At the r²SCAN level, CGeSi$_{3}$ (space group C2/m) (at 4 GPa) shows a density of states within about 0.2 eV of the Fermi energy of 0.106 states/eV per atom.